At the TASK on r²SCAN geometries level, R3m-structured InGaZnO$_4$ with 7.7×10²⁰ Nb atoms per cubic centimeter in place of 6.25% of its Ga atoms (crystal with separate Ga and Zn layers, neutral dopants in a periodic supercell, undoped r2SCAN lattice parameters, C$_s$ site symmetry, without SOC) (remark: not checked against measurements; another form is close in energy, and other methods may prefer it) shows a mean energy of the second-lowest minority-spin Nb d level in the conduction band (above the valence band edge) of 5.32 eV, a bottom of the second-lowest minority-spin Nb d level in the conduction band (above the valence band edge) of 5.13 eV, a top of the second-lowest minority-spin Nb d level in the conduction band (above the valence band edge) of 5.53 eV, a filling of the second-lowest minority-spin Nb d level in the conduction band of 0.0 % and a share on Nb of the second-lowest minority-spin Nb d level in the conduction band of 56 %.